Computed values

According to rev-vdW-DF2, the reaction CH3CH2I* → CH3CHI* + H* on Rh(111) precovered with 1.9 (Cp) per nm² (1.57 nm² cell) (remark: this method missed its lab check on clean surfaces' barriers; any barrier to entering the layer is left out; only an estimate, as no saddle converged; a reactant or product has no intact minimum; further bonds break past the saddle) has an energy of the transition state relative to the gas-phase reactant of -0.77 eV.

At the rev-vdW-DF2 level, the formation of C* and O* from surface-bound CO on the (110) facet of Mo with preadsorbed Cl at an areal density of 8.9 nm⁻² (1.12 nm² of surface per periodic cell) (remark: this method missed its lab check on clean surfaces' barriers; the barrier may be too high, as the path starts above the reactants' lowest state; any barrier to entering the layer is left out) shows an energy of the transition state relative to the gas-phase reactant of 0.25 eV.

According to RPBE//rev-vdW-DF2, the reaction Ru(C2H5)Cp(CO)2* → RuCp(CO)2* + C2H5* on Ru(10-15) precovered with 11.8 H per nm² (1.69 nm² of surface per periodic cell) has an energy of the transition state relative to the gas-phase reactant of 1.17 eV.

According to optB88-vdW//rev-vdW-DF2, F transfer to the surface (WF6* → WF5* + F*) on the Si-terminated (112) slab of tetragonal WSi2 with a preadsorbed H layer of 7.2 atoms nm⁻² (1.24 nm² of surface per periodic cell) (remark: the same calculation in rev-vdW-DF2 missed its lab check on clean surfaces' barriers; the layer rearranges into a higher form than its reference, and a lower one may exist; any barrier to entering the layer is left out; only an estimate, as no saddle converged) has an energy of the transition state relative to the gas-phase reactant of -0.32 eV.

At the r2SCAN+rVV10//rev-vdW-DF2 level, the reaction Si3H8* → SiH3SiH2* + SiH3* on Ni-terminated δ-Ni2Si(100) (axes b < a < c) precovered with 5.7 Cl per nm² (1.05 nm² cell) (remark: the same calculation in rev-vdW-DF2 missed its lab check on clean surfaces' barriers; only an estimate, as no saddle converged) shows an energy of the transition state relative to the gas-phase reactant of -1.18 eV.

According to optB88-vdW//rev-vdW-DF2, the reaction Ir(EtCp)(chd)* → Ir(EtCp)* + chd* on Ir(111) precovered with 5.6 NH per nm² (1.61 nm² cell, chd: 1,3-cyclohexadiene) (remark: the same calculation in rev-vdW-DF2 missed its lab check on clean surfaces' barriers; the surface itself rearranges; counts from the reactant's rearranged layer; the top may be too high, as its layer is in a higher form than the reactant's; the search may have missed a lower arrangement of the layer; DFT didn't follow the whole path) has an energy of the transition state relative to the gas-phase reactant of 1.02 eV.

According to RPBE//rev-vdW-DF2, adsorbed cyclo[C(CH3)(SiCl3)CHCHCHCH] → adsorbed methylcyclopentadienyl + adsorbed SiCl3 on HfSi(210), Si-terminated, axes b < c < a has an energy of the transition state relative to the gas-phase reactant of 1.53 eV.

According to RPBE//rev-vdW-DF2, the reaction Al(C2H5)3* → Al(C2H5)2* + C2H5* on Al-terminated θ-CuAl2(001) precovered with 1.1 hfac per nm² (1.83 nm² cell, hfac: hexafluoroacetylacetonate) (remark: the surface itself rearranges) has an energy of the transition state relative to the gas-phase reactant of 0.55 eV.

At the r2SCAN+rVV10//rev-vdW-DF2 level, SiHCl3(ads) → SiHCl2(ads) + Cl(ads) on iPr-amd-precovered (1.3 nm⁻²) Co/Si-terminated CoSi(100) (1.56 nm² cell, iPr-amd: N,N'-diisopropylacetamidinate) (remark: the same calculation in rev-vdW-DF2 missed its lab check on clean surfaces' barriers; any barrier to entering the layer is left out; the saddle is mainly another motion than the bond's breaking; the slab's lower magnetic state isn't used) shows an energy of the transition state relative to the gas-phase reactant of -0.37 eV.

According to rev-vdW-DF2, the reaction RuCp2* → Ru(Cp)* + (Cp)* on Al-terminated RuAl(100) precovered with 22.3 Ru per nm² (1.61 nm² of surface per periodic cell) (remark: this method missed its lab check on clean surfaces' barriers; the program warned about an electronic state; the search may have missed a lower arrangement of the layer) has an energy of the transition state relative to the gas-phase reactant of -5.76 eV.

According to RPBE//rev-vdW-DF2, the reaction HCl* → Cl* + H* on Si-terminated IrSi(011) (axes b < a < c) precovered with 8.9 Cl per nm² (1.57 nm² of surface per periodic cell) (remark: any barrier to entering the layer is left out) has an energy of the transition state relative to the gas-phase reactant of 0.93 eV.

According to RPBE//rev-vdW-DF2, Si3H8* dissociation into SiH3SiHSiH3* and H* on Si-terminated TaSi2(10-12) with 7.9 preadsorbed Br atoms per nm² (1.53 nm² of surface per periodic cell) (remark: the layer has a lower arrangement that the search missed; the surface itself rearranges; the layer rearranges into a higher form than its reference, and a lower one may exist; may include a further rebuilding of the surface; only an estimate, as no saddle converged) has an energy of the transition state relative to the gas-phase reactant of 2.99 eV.

According to RPBE//rev-vdW-DF2, the reaction Ti(N(CH3)2)2Cl2* → Ti(CH3NCH2)(N(CH3)2)Cl2* + H* on Al-terminated Al3Ti(110) precovered with 5.0 C2H5 per nm² (1.4 nm² of surface per periodic cell) (remark: the barrier may be too high, as the path starts above the reactants' lowest state; the program warned about an electronic state; the layer rearranges into a higher form than its reference, and a lower one may exist) has an energy of the transition state relative to the gas-phase reactant of 3.05 eV.

According to rev-vdW-DF2, the reaction SiH3N(CH3)2* → SiH2N(CH3)2* + H* on Si-terminated MnP-type RhSi(011) (axes b < a < c) precovered with 3.8 PF3 per nm² (1.58 nm² of surface per periodic cell) (remark: this method missed its lab check on clean surfaces' barriers; the layer rearranges into a higher form than its reference, and a lower one may exist) has an energy of the transition state relative to the gas-phase reactant of -0.86 eV and an energy of the transition state less that on the clean surface, both relative to the gas of 0.85 eV.

According to RPBE//rev-vdW-DF2, Co(CO)3(NO)* → Co(CO)3* + NO* on the Al/Co-terminated CoAl(110) surface with 14.3 preadsorbed Al atoms/nm² (0.91 nm² of surface per periodic cell) (remark: the surface itself rearranges; only an estimate, as no saddle converged) has an energy of the transition state relative to the gas-phase reactant of -0.99 eV.